At the DFT-r2SCAN level, Ni3B (I-4) shows an avg. Bader vol. (Ni) of 9.6 Å³ and an avg. Bader vol. (B) of 7.3 Å³. At the r2SCAN+U level, trigonal CoRbSbF₆ (P3, No. 143) shows an avg. Bader vol. (Rb) of 26.4 Å³, an avg. Bader vol. (Co) of 9.9 Å³, an avg. Bader vol. (Sb) of 19.4 Å³ and an avg. Bader vol. (F) of 15.8 Å³. According to DFT-r2SCAN, tetragonal AlCu₄Y₅ (P4/mmm, No. 123) has an avg. Bader vol. (Y) of 16.9 Å³, an avg. Bader vol. (Cu) of 25.0 Å³ and an avg. Bader vol. (Al) of 29.0 Å³. According to DFT-r2SCAN, SrBiO2Br (Cmcm) has an avg. Bader vol. (Sr) of 18.3 Å³, an avg. Bader vol. (Bi) of 21.5 Å³, an avg. Bader vol. (O) of 14.7 Å³ and an avg. Bader vol. (Br) of 37.2 Å³. At the r2SCAN+U level, monoclinic Pb₂CuP₂O₈ (C2/m, No. 12) shows an avg. Bader vol. (Pb) of 21.7 Å³, an avg. Bader vol. (Cu) of 13.2 Å³, an avg. Bader vol. (P) of 2.8 Å³ and an avg. Bader vol. (O) of 15.4 Å³. According to DFT-r2SCAN, orthorhombic Cu₅Pd₆Sc (Cmmm, No. 65) has an avg. Bader vol. (Sc) of 9.4 Å³, an avg. Bader vol. (Pd) of 16.5 Å³ and an avg. Bader vol. (Cu) of 11.4 Å³. At the r2SCAN+rVV10 level, orthorhombic InHg₂Cl (Cmcm, No. 63) shows an avg. Bader vol. (Hg) of 26.9 Å³, an avg. Bader vol. (In) of 24.5 Å³ and an avg. Bader vol. (Cl) of 28.5 Å³. At the DFT-r2SCAN level, MgNb2Pt9 (P4/mmm) shows an avg. Bader vol. (Mg) of 5.1 Å³, an avg. Bader vol. (Nb) of 11.5 Å³ and an avg. Bader vol. (Pt) of 17.6 Å³. At the DFT-r2SCAN level, TaNi2Pt (I-4m2) shows an avg. Bader vol. (Ta) of 12.2 Å³, an avg. Bader vol. (Ni) of 11.4 Å³ and an avg. Bader vol. (Pt) of 18.0 Å³. According to r2SCAN+rVV10, monoclinic Ta₂CrHg₂Se₆ (C2/m, No. 12) has an avg. Bader vol. (Hg) of 36.0 Å³, an avg. Bader vol. (Cr) of 10.3 Å³, an avg. Bader vol. (Ta) of 13.2 Å³ and an avg. Bader vol. (Se) of 27.4 Å³. According to r2SCAN+U, monoclinic Co₃BiO₈ (P2₁, No. 4) has an avg. Bader vol. (Bi) of 14.7 Å³, an avg. Bader vol. (Co) of 6.8 Å³ and an avg. Bader vol. (O) of 13.1 Å³. According to DFT-r2SCAN, Ba2PdZn5 (Cmcm) has an avg. Bader vol. (Ba) of 26.4 Å³, an avg. Bader vol. (Pd) of 29.5 Å³ and an avg. Bader vol. (Zn) of 20.5 Å³. At the DFT-r2SCAN level, Rb2MgHF3 (Immm) shows an avg. Bader vol. (Rb) of 24.7 Å³, an avg. Bader vol. (Mg) of 5.0 Å³, an avg. Bader vol. (H) of 12.1 Å³ and an avg. Bader vol. (F) of 15.6 Å³. At the DFT-r2SCAN level, hexagonal Sn₃Lu₅ (P6₃/mcm, No. 193) shows an avg. Bader vol. (Lu) of 19.2 Å³ and an avg. Bader vol. (Sn) of 37.7 Å³. At the DFT-r2SCAN level, orthorhombic ZrInCuSe₃ (Cmcm, No. 63) shows an avg. Bader vol. (Cu) of 13.4 Å³, an avg. Bader vol. (In) of 26.4 Å³, an avg. Bader vol. (Zr) of 13.5 Å³ and an avg. Bader vol. (Se) of 29.1 Å³. At the DFT-r2SCAN level, Sr3CeNp2N6 (C2/m) shows an avg. Bader vol. (Sr) of 17.5 Å³, an avg. Bader vol. (Ce) of 17.1 Å³, an avg. Bader vol. (Np) of 17.6 Å³ and an avg. Bader vol. (N) of 16.3 Å³. According to r2SCAN+rVV10, triclinic AlBa₂S₄ (P1̄, No. 2) has an avg. Bader vol. (Ba) of 26.5 Å³, an avg. Bader vol. (Al) of 5.2 Å³ and an avg. Bader vol. (S) of 32.6 Å³. According to r2SCAN+U, orthorhombic GaMnSr₂O₅ (Fmmm, No. 69) has an avg. Bader vol. (Sr) of 15.7 Å³, an avg. Bader vol. (Mn) of 8.1 Å³, an avg. Bader vol. (Ga) of 9.9 Å³ and an avg. Bader vol. (O) of 14.2 Å³. According to r2SCAN+rVV10, monoclinic Cs₅Sb₈ (P2₁/c, No. 14) has an avg. Bader vol. (Cs) of 41.4 Å³ and an avg. Bader vol. (Sb) of 45.3 Å³. According to DFT-r2SCAN, orthorhombic GeS (P2₁2₁2₁, No. 19) has an avg. Bader vol. (Ge) of 20.5 Å³ and an avg. Bader vol. (S) of 25.9 Å³. At the r2SCAN+U+rVV10 level, trigonal VSnInBr₆ (P312, No. 149) shows an avg. Bader vol. (In) of 29.5 Å³, an avg. Bader vol. (Sn) of 20.0 Å³, an avg. Bader vol. (V) of 11.7 Å³ and an avg. Bader vol. (Br) of 37.5 Å³. According to DFT-r2SCAN, tetragonal AlPdRuTi (P4mm, No. 99) has an avg. Bader vol. (Ti) of 9.2 Å³, an avg. Bader vol. (Ru) of 21.0 Å³, an avg. Bader vol. (Pd) of 20.7 Å³ and an avg. Bader vol. (Al) of 6.7 Å³. At the r2SCAN+rVV10 level, Ba2Ni2Ir (R-3m) shows an avg. Bader vol. (Ba) of 40.5 Å³, an avg. Bader vol. (Ni) of 14.8 Å³ and an avg. Bader vol. (Ir) of 25.0 Å³. At the DFT-r2SCAN level, monoclinic Hg₂OCl (C2/c, No. 15) shows an avg. Bader vol. (Hg) of 21.8 Å³, an avg. Bader vol. (O) of 12.7 Å³ and an avg. Bader vol. (Cl) of 26.6 Å³.